DFT results

Compound & Symmetry & Functional & Plasma energy [eV] & Fermi velocity v$_F$ (rms) [×10⁵ m/s] & Resistivity–mean free path product (ρλ) [×10⁻¹⁶ Ω m²] & Minimum unscreened plasma frequency [eV] & Maximum plasma frequency [eV] & Resistivity–mean free path product along the best axis [×10⁻¹⁶ Ω m²] \\
\hline
MnAlTe$_4$ & P2/m, #10 & r²SCAN+rVV10 & 2.69 & 4.29 & 31.0 & 1.66 & 3.72 & 16.8 \\
LaNi$_2$In & Pmma, #51 & r²SCAN & 3.54 & 4.28 & 18.1 & 3.19 & 3.78 & 16.3 \\